{"compound": "a-SiO2 (4.1 OH/nm²)", "system": "reaction O-H* + O-B(OiPr)2* → (O)2B(OiPr)* + iPrOH (later ligand exchange; following O-H* + B(OiPr)3 → O-B(OiPr)2* + iPrOH; the grafted B is bonded to one O of the surface), 1.45 nm² cell", "method": "transition-state theory on RPBE//r2SCAN+rVV10", "remark": "r2SCAN+rVV10 missed its lab check on barriers; one patch of a glass that a learned potential made", "log10 of the rate constant of crossing the barrier in s⁻¹ (100 °C)": 0.9, "log10 of the rate constant of crossing the barrier in s⁻¹ (200 °C)": 3.3, "log10 of the rate constant of crossing the barrier in s⁻¹ (300 °C)": 4.8, "log10 of the rate constant of crossing the barrier in s⁻¹ (400 °C)": 5.9}